monoclinic HfAg3F7 (space group Cm) (-2.4% uniaxial strain along [100]) was studied in r²SCAN, where its lattice constant a equals 7.530 Å, its lattice constant b equals 7.665 Å, its lattice constant c equals 6.186 Å, its density equals 6.732 g/cm³, its mean distance to the nearest neighbour equals 2.125 Å and its shortest distance from Ag to its first shell of neighbours equals 2.260 Å.